Calculated properties

Crystal  Symmetry  Functional  Principal component of the electric field gradient at the tantalum site [×10²¹ V/m²]  Asymmetry parameter of the electric field gradient at Ta  Ta quadrupolar coupling magnitude [MHz]  Ta NQR frequency ν_NQR (highest line) [MHz]
Zr5TaRu6  Immm  r²SCAN  2.03  0.03  155  33.3